r2SCAN on HSE06 geometries predicts that As on Si's site next to a vacancy of O in α-quartz SiO2 in P3221 (charge 0, spin 1/2, about C1 symmetry, nucleus: O with 2 Si at 1.62 Å, 1.62 Å from the atom with the most spin, the higher in isotropic coupling's size of 2 such) (remark: in a test radical the isotropic part was over 25% off the all-electron value) has a ¹⁷O A_iso of -64.8 MHz and an electron–nuclear dipolar coupling constant T for ¹⁷O (A∥ = A_iso + 2T) of -11.3 MHz.